Calculated properties

Task: estimate the HSE06 result for Sc2Rh5ZnB2 (P4/mbm).
Answer: density of states within about 0.4 eV of the Fermi level 0.289 states/eV per atom

Task: estimate the HISS result for Ni8InSn2 (Immm, No. 71).
Answer: density of states within about 0.4 eV of the Fermi level 0.462 states/eV per atom

Task: estimate the rVV10 result for a neutral Se interstitial in Sn4PtSe10 (P-3m1) (45-atom cell, from the pure elements) (remark: doubtful: the cells may differ in a second way, such as a distortion that only some of them made, so their differences needn't come from the stated change).
Answer: formation energy 0.75 eV

Task: estimate the LC-ωPBE result for akimotoite (MgSiO3) (R-3).
Answer: theoretical widest gap near the Fermi level 14.09 eV and theoretical gap between filled and empty levels 14.09 eV
In experiments on MgSiO3 (enstatite, Pbca), the band gap is 8.8 eV (300 K, normal-incidence specular reflectance).

Q: What does r²SCAN give for a (0001) slab of Ru2IrO6 (roughly 8 Å in thickness, a {111} face of the cubic parent, outermost oxygen substituted with selenium)?
A: The density of states within about 0.2 eV of the Fermi level is 0.415 states/eV per atom, the spin polarisation near the Fermi level is -98.39 % and the largest spin moment on one atom is 1.267 μB.

Task: estimate the DD-r2SCANH result for a Pb substitutional on Si in tetragonal silicon disulfide (dopant: Pb, 12.5%).
Answer: theoretical widest gap near the Fermi level 3.174 eV and theoretical gap between filled and empty levels 3.174 eV

Q: What does r2SCAN+D3(BJ) give for a nanosheet of Hf2Pt3S7Se3 (Cm, No. 8) (2L)?
A: The hole mass (harmonic mean over directions) is 0.259 m_e.

Q: What does PBEsol give for the (110) face of AuAg4Zn4 (I4/mmm, No. 139) (12.4 Å thick layer)?
A: The work function is 4.47 eV.

Task: estimate the OFR2 result for Cu3AlGa2Te6 (P31m, No. 157) (remark: doubtful: it includes the strain energy of another functional's geometry).
Answer: formation energy -0.24 eV per atom

Q: What does v2-sregTM give for a Re substitutional on Sn in delta-AuSn (P6_3/mmc, No. 194) (1-in-16 replacement) (remark: doubtful)?
A: The net spin moment of the cell is 2.635 μB.

Task: estimate the SevenNet-l3i5 (machine-learned potential) result for a neutral Si vacancy (5-fold site) in Sr2Cu4ZnSi3 (P-4m2) (30-atom cell, from the pure elements).
Answer: formation energy 1.31 eV

Q: What does SevenNet-0 (machine-learned potential) give for a neutral Zn-site vacancy (5-fold site) in Ca3Cu3Zn8 (C2/m, No. 12) (28 atoms per supercell, pure elements as reference)?
A: The formation energy is 0.85 eV.

Q: What does PBEsol give for CoPtNi2 (P4/mmm, No. 123)?
A: The density of states within about 0.4 eV of the Fermi level is 1.338 states/eV per atom, the spin polarisation near the Fermi level is -61.58 % and the largest spin moment on one atom is 1.831 μB.

Task: estimate the HSE06 result for Ag3TeSe3Cl (R3m, No. 160).
Answer: theoretical band gap 1.94 eV

Task: estimate the PBEsol result for CsK3H4S2Se2 (P1, No. 1).
Answer: electron effective mass 0.36 electron masses

Q: What does PBEsol give for the (001) face of V4Rh4Co (I4/mmm, No. 139) (5.5 Å thick layer)?
A: The density of states within about 0.2 eV of the Fermi level is 1.351 states/eV per atom, the spin polarisation near the Fermi level is 33.19 % and the largest spin moment on one atom is 0.985 μB.

Task: estimate the PBEsol result for Ga substituting for Sn (site 2 of 3) in La2IrSn8 (Cmmm) (1 in 24).
Answer: density of states within about 0.4 eV of the Fermi level 0.405 states/eV per atom

Q: What does r²SCAN give for the (110) face of WIr5Al4 (P4/mmm, No. 123) (6.2 Å thick layer)?
A: The density of states within about 0.2 eV of the Fermi level is 0.591 states/eV per atom.

Task: estimate the PBEsol result for a (0001) film of Ca (about 13 Å thick, with La for the outermost Ca).
Answer: mean distance to the nearest neighbour 3.740 Å, height between the outermost atoms 9.245 Å and distance from a replaced site to the nearest atom of the rest of the film 3.740 Å

Q: What does SCAN+rVV10 give for the (311) face of L12 trinickel silicide (7.3 Å thick layer)?
A: The work function is 4.79 eV.

Task: estimate the LDA result for a neutral Ag self-interstitial in AgCu2BiF8 (I422, No. 97) (24 atoms per supercell, pure elements as reference) (remark: doubtful: it includes the strain energy of another functional's geometry).
Answer: formation energy 0.61 eV

Task: estimate the r²SCAN result for KCaSbI6 (P312).
Answer: volume 46.1 Å³ per atom

Task: estimate the AM05 result for LiIrPb2O6 (R3, No. 146).
Answer: density of states within about 0.4 eV of the Fermi level 0.376 states/eV per atom

Q: What does HSE06 give for the (110) face of Sr3YZn4 (P4/mmm, No. 123) (13.2 Å thick layer)?
A: The density of states within about 0.2 eV of the Fermi level is 0.711 states/eV per atom.

Q: What does HSE06 give for an In substitutional on Cd in Cd2MnSbO6 (C2/m, No. 12) (1-in-8 replacement) (remark: not the ground state)?
A: The theoretical widest gap near the Fermi level is 1.609 eV, the theoretical gap between filled and empty levels is 0.000 eV, the net spin moment of the cell is 17 μB and the largest spin moment on one atom is 4.103 μB.

Q: What does PET-MAD-S 1.6 (machine-learned potential) give for LuCuSi (P6_3/mmc, No. 194)?
A: The formation energy is -0.69 eV per atom.

Q: What does LDA give for the (110) face of Ti2NbZn3 (P4/mmm, No. 123) (4.0 Å thick layer) (remark: doubtful: it includes the strain energy of another functional's geometry)?
A: The surface energy is 2.03 J/m².

Q: What does r²SCAN give for the (001) face of Sr2TcO4 (I4/mmm, No. 139) (19.2 Å thick layer)?
A: The mean distance to the nearest neighbour is 2.149 Å, the distance between the film's outermost nuclei is 17.17 Å and the shortest distance between two atoms is 1.925 Å.

Task: estimate the PBEsol result for K2MnH6 (Fm-3m, No. 225).
Answer: volume 14.6 Å³ per atom

Task: estimate the r²SCAN result for the (10-10) surface of Mg3NiIn3Ge2 (P-62m) (12.5 Å film).
Answer: mean distance to the nearest neighbour 2.729 Å, distance between the film's outermost nuclei 10.61 Å and shortest distance between two atoms 2.664 Å

Q: What does r²SCAN give for Zn substituting for Ag (next to 6 Ag and 6 Al) in NiAg2Al5 (R3m) (1 in 8)?
A: The density of states within about 0.4 eV of the Fermi level is 0.406 states/eV per atom.

Q: What does DD-RSH-CAM give for a Sr substitutional on Ba in tetragonal barium molybdate (dopant: Sr, 12.5%)?
A: The theoretical widest gap near the Fermi level is 7.586 eV and the theoretical gap between filled and empty levels is 7.586 eV.
When undoped BaMoO4 (scheelite, I41/a) is measured, the optical gap is 4.3 eV (powder, solid-state synthesis at 900 C, crystallite size 154 nm, UV-Vis absorption).